Computed values

| formula | system | method | result |
|---|---|---|---|
| isolated system of one neutral calcium atom and one neutral lead atom | lowest electronic state identified | scalar-relativistic r²SCAN | gap from the lowest to the next electron configuration found with the atoms 2.2 Å apart 0.09 eV; gap from the lowest to the next electron configuration found with the atoms 2.4 Å apart 0.38 eV; gap from the lowest to the next electron configuration found with the atoms 2.6 Å apart 0.48 eV |
| an isolated pair of neutral Sr and Cs atoms | lowest electronic state found | scalar-relativistic r²SCAN | gap from the lowest to the next electron configuration found with the atoms 0.35 Å apart 0.87 eV; gap from the lowest to the next electron configuration found with the atoms 0.4 Å apart 0.22 eV; gap from the lowest to the next electron configuration found with the atoms 0.6 Å apart 0.92 eV; gap from the lowest to the next electron configuration found with the atoms 0.7 Å apart 0.95 eV; gap from the lowest to the next electron configuration found with the atoms 1 Å apart 0.81 eV; gap from the lowest to the next electron configuration found with the atoms 1.1 Å apart 0.62 eV |
| isolated system of one neutral chlorine atom and one neutral cesium atom | lowest electronic state identified | scalar-relativistic r²SCAN | gap from the lowest to the next electron configuration found with the atoms 0.35 Å apart 0.88 eV; gap from the lowest to the next electron configuration found with the atoms 0.45 Å apart 0.40 eV; gap from the lowest to the next electron configuration found with the atoms 0.5 Å apart 0.72 eV; gap from the lowest to the next electron configuration found with the atoms 0.8 Å apart 0.22 eV; gap from the lowest to the next electron configuration found with the atoms 0.9 Å apart 0.77 eV; gap from the lowest to the next electron configuration found with the atoms 1 Å apart 0.66 eV |
| an isolated pair of neutral Os and Pt atoms | lowest electronic state found | scalar-relativistic r²SCAN | gap from the lowest to the next electron configuration found with the atoms 2 Å apart 0.57 eV; gap from the lowest to the next electron configuration found with the atoms 2.2 Å apart 0.20 eV |
| an isolated pair of neutral He and Au atoms | lowest electronic state found | scalar-relativistic r²SCAN | gap from the lowest to the next electron configuration found with the atoms 0.35 Å apart 0.71 eV; gap from the lowest to the next electron configuration found with the atoms 0.4 Å apart 0.84 eV; gap from the lowest to the next electron configuration found with the atoms 0.45 Å apart 0.92 eV; gap from the lowest to the next electron configuration found with the atoms 0.5 Å apart 0.98 eV |
| isolated system of one neutral iodine atom and one neutral xenon atom | lowest electronic state identified | scalar-relativistic r²SCAN | gap from the lowest to the next electron configuration found with the atoms 3.25 Å apart 0.57 eV; gap from the lowest to the next electron configuration found with the atoms 3.5 Å apart 0.32 eV |
| isolated system of one neutral titanium atom and one neutral tungsten atom | lowest electronic state identified | scalar-relativistic r²SCAN | gap from the lowest to the next electron configuration found with the atoms 2 Å apart 0.46 eV |
| isolated system of one neutral neon atom and one neutral bromine atom | lowest electronic state identified | scalar-relativistic r²SCAN | gap from the lowest to the next electron configuration found with the atoms 0.25 Å apart 0.90 eV; gap from the lowest to the next electron configuration found with the atoms 2.2 Å apart 0.69 eV; gap from the lowest to the next electron configuration found with the atoms 2.4 Å apart 0.37 eV; gap from the lowest to the next electron configuration found with the atoms 2.6 Å apart 0.20 eV; gap from the lowest to the next electron configuration found with the atoms 2.8 Å apart 0.10 eV |
| isolated system of one neutral sulfur atom and one neutral bromine atom | lowest electronic state identified | scalar-relativistic r²SCAN | gap from the lowest to the next electron configuration found with the atoms 0.7 Å apart 0.60 eV; gap from the lowest to the next electron configuration found with the atoms 0.8 Å apart 0.43 eV; gap from the lowest to the next electron configuration found with the atoms 0.9 Å apart 0.74 eV |
| an isolated pair of neutral He and O atoms | lowest electronic state found | scalar-relativistic r²SCAN | gap from the lowest to the next electron configuration found with the atoms 1.2 Å apart 0.65 eV; gap from the lowest to the next electron configuration found with the atoms 1.3 Å apart 0.41 eV; gap from the lowest to the next electron configuration found with the atoms 1.6 Å apart 0.94 eV; gap from the lowest to the next electron configuration found with the atoms 1.8 Å apart 0.47 eV; gap from the lowest to the next electron configuration found with the atoms 2 Å apart 0.24 eV; gap from the lowest to the next electron configuration found with the atoms 2.2 Å apart 0.12 eV |
| an isolated pair of neutral V and Hg atoms | lowest electronic state found | scalar-relativistic r²SCAN | gap from the lowest to the next electron configuration found with the atoms 0.8 Å apart 0.71 eV; gap from the lowest to the next electron configuration found with the atoms 0.9 Å apart 0.37 eV; gap from the lowest to the next electron configuration found with the atoms 1 Å apart 0.34 eV; gap from the lowest to the next electron configuration found with the atoms 1.1 Å apart 0.11 eV; gap from the lowest to the next electron configuration found with the atoms 1.2 Å apart 0.20 eV; gap from the lowest to the next electron configuration found with the atoms 1.3 Å apart 0.63 eV |
| isolated system of one neutral calcium atom and one neutral indium atom | lowest electronic state identified | scalar-relativistic r²SCAN | gap from the lowest to the next electron configuration found with the atoms 1.6 Å apart 0.14 eV; gap from the lowest to the next electron configuration found with the atoms 1.8 Å apart 0.38 eV; gap from the lowest to the next electron configuration found with the atoms 2 Å apart 0.69 eV; gap from the lowest to the next electron configuration found with the atoms 2.4 Å apart 0.66 eV; gap from the lowest to the next electron configuration found with the atoms 2.6 Å apart 0.29 eV; gap from the lowest to the next electron configuration found with the atoms 2.8 Å apart 0.01 eV |
| an isolated pair of neutral He and Lu atoms | lowest electronic state found | scalar-relativistic r²SCAN | gap from the lowest to the next electron configuration found with the atoms 1.4 Å apart 0.70 eV; gap from the lowest to the next electron configuration found with the atoms 1.5 Å apart 0.62 eV; gap from the lowest to the next electron configuration found with the atoms 1.6 Å apart 0.54 eV; gap from the lowest to the next electron configuration found with the atoms 1.8 Å apart 0.41 eV; gap from the lowest to the next electron configuration found with the atoms 2 Å apart 0.31 eV; gap from the lowest to the next electron configuration found with the atoms 2.2 Å apart 0.23 eV |
| isolated system of one neutral chromium atom and one neutral cobalt atom | lowest electronic state identified | scalar-relativistic r²SCAN | gap from the lowest to the next electron configuration found with the atoms 0.2 Å apart 0.21 eV; gap from the lowest to the next electron configuration found with the atoms 0.25 Å apart 0.32 eV; gap from the lowest to the next electron configuration found with the atoms 0.3 Å apart 0.01 eV; gap from the lowest to the next electron configuration found with the atoms 0.5 Å apart 0.32 eV; gap from the lowest to the next electron configuration found with the atoms 0.6 Å apart 0.26 eV; gap from the lowest to the next electron configuration found with the atoms 0.7 Å apart 0.30 eV |
| isolated system of one neutral selenium atom and one neutral gold atom | lowest electronic state identified | scalar-relativistic r²SCAN | gap from the lowest to the next electron configuration found with the atoms 0.35 Å apart 0.76 eV; gap from the lowest to the next electron configuration found with the atoms 0.4 Å apart 0.51 eV; gap from the lowest to the next electron configuration found with the atoms 1 Å apart 0.22 eV |
| an isolated pair of neutral Si and Cl atoms | lowest electronic state found | scalar-relativistic r²SCAN | gap from the lowest to the next electron configuration found with the atoms 0.15 Å apart 0.90 eV; gap from the lowest to the next electron configuration found with the atoms 0.35 Å apart 0.37 eV; gap from the lowest to the next electron configuration found with the atoms 0.5 Å apart 0.31 eV; gap from the lowest to the next electron configuration found with the atoms 0.6 Å apart 0.95 eV; gap from the lowest to the next electron configuration found with the atoms 0.8 Å apart 0.60 eV; gap from the lowest to the next electron configuration found with the atoms 0.9 Å apart 0.68 eV |
| an isolated pair of neutral F and Mn atoms | lowest electronic state found | scalar-relativistic r²SCAN | gap from the lowest to the next electron configuration found with the atoms 1.3 Å apart 0.51 eV; gap from the lowest to the next electron configuration found with the atoms 1.4 Å apart 0.27 eV; gap from the lowest to the next electron configuration found with the atoms 1.5 Å apart 0.17 eV |
| an isolated pair of neutral Ar and Tc atoms | lowest electronic state found | scalar-relativistic r²SCAN | gap from the lowest to the next electron configuration found with the atoms 0.25 Å apart 0.42 eV; gap from the lowest to the next electron configuration found with the atoms 0.35 Å apart 0.24 eV; gap from the lowest to the next electron configuration found with the atoms 0.4 Å apart 0.07 eV; gap from the lowest to the next electron configuration found with the atoms 0.45 Å apart 0.41 eV; gap from the lowest to the next electron configuration found with the atoms 0.5 Å apart 0.04 eV; gap from the lowest to the next electron configuration found with the atoms 0.8 Å apart 0.44 eV |
| isolated system of one neutral aluminum atom and one neutral manganese atom | lowest electronic state identified | scalar-relativistic r²SCAN | gap from the lowest to the next electron configuration found with the atoms 1.2 Å apart 0.33 eV; gap from the lowest to the next electron configuration found with the atoms 1.3 Å apart 0.83 eV; gap from the lowest to the next electron configuration found with the atoms 2 Å apart 0.63 eV; gap from the lowest to the next electron configuration found with the atoms 2.2 Å apart 0.11 eV |
| isolated system of one neutral chlorine atom and one neutral bismuth atom | lowest electronic state identified | scalar-relativistic r²SCAN | gap from the lowest to the next electron configuration found with the atoms 0.4 Å apart 0.73 eV; gap from the lowest to the next electron configuration found with the atoms 0.45 Å apart 0.60 eV; gap from the lowest to the next electron configuration found with the atoms 0.5 Å apart 0.30 eV; gap from the lowest to the next electron configuration found with the atoms 0.6 Å apart 0.01 eV; gap from the lowest to the next electron configuration found with the atoms 0.7 Å apart 0.66 eV |
| isolated system of one neutral neon atom and one neutral tungsten atom | lowest electronic state identified | scalar-relativistic r²SCAN | gap from the lowest to the next electron configuration found with the atoms 0.3 Å apart 0.24 eV; gap from the lowest to the next electron configuration found with the atoms 0.35 Å apart 0.34 eV; gap from the lowest to the next electron configuration found with the atoms 0.4 Å apart 0.36 eV; gap from the lowest to the next electron configuration found with the atoms 0.45 Å apart 0.45 eV; gap from the lowest to the next electron configuration found with the atoms 0.5 Å apart 0.66 eV; gap from the lowest to the next electron configuration found with the atoms 0.6 Å apart 0.68 eV |
| isolated system of one neutral tin atom and one neutral lanthanum atom | lowest electronic state identified | scalar-relativistic r²SCAN | gap from the lowest to the next electron configuration found with the atoms 2.6 Å apart 0.20 eV |
| isolated system of one neutral potassium atom and one neutral tantalum atom | lowest electronic state identified | scalar-relativistic r²SCAN | gap from the lowest to the next electron configuration found with the atoms 0.3 Å apart 0.62 eV; gap from the lowest to the next electron configuration found with the atoms 0.35 Å apart 0.41 eV; gap from the lowest to the next electron configuration found with the atoms 0.5 Å apart 0.98 eV; gap from the lowest to the next electron configuration found with the atoms 0.6 Å apart 0.47 eV; gap from the lowest to the next electron configuration found with the atoms 0.7 Å apart 0.27 eV; gap from the lowest to the next electron configuration found with the atoms 0.8 Å apart 0.92 eV |
| isolated system of one neutral yttrium atom and one neutral silver atom | lowest electronic state identified | scalar-relativistic r²SCAN | gap from the lowest to the next electron configuration found with the atoms 0.7 Å apart 0.50 eV; gap from the lowest to the next electron configuration found with the atoms 1 Å apart 0.96 eV; gap from the lowest to the next electron configuration found with the atoms 1.1 Å apart 0.78 eV; gap from the lowest to the next electron configuration found with the atoms 1.2 Å apart 0.55 eV; gap from the lowest to the next electron configuration found with the atoms 1.3 Å apart 0.32 eV; gap from the lowest to the next electron configuration found with the atoms 1.4 Å apart 0.13 eV |